Computed values

* In3Ga2AlSb6 in P3m1: HSE06 calculated band gap 0.27 eV
* BeHgGeTe4 in #82: WC E_f -0.14 eV per atom
* V3CrMo in #63: PET-OMat-S (machine-learned potential) Hill-averaged shear modulus G_H 36.35 GPa, VRH-averaged elastic modulus E 102.9 GPa, ω_max(Γ) of the simulation cell 289.2 cm-1, energy of mixing ΔE_mix (reference states: V3Cr2 and V3Mo2, both in space group I4/mmm) 18.37 meV per atom, Hill-averaged Poisson ratio 0.415, polycrystalline longitudinal sound velocity 5.809 km s⁻¹
* Ta3CrMo2 in #123: r²SCAN E_f -0.08 eV per atom